First-principles data

r2SCAN run on rhombohedral zirconium carbide (Zr4C3) (R-3m) finished: enthalpy of formation = -0.89 eV atom⁻¹
r2SCAN run on monoclinic FeNi4SbTe2 (Pc) finished: enthalpy of formation = -0.12 eV atom⁻¹